Calculated properties

| Formula | Space group | Method | Shear modulus μ [GPa] | Elastic modulus [GPa] |
|---|---|---|---|---|
| orthorhombic ZnAlNS | Pca21 | r2SCAN | 66 | 168 |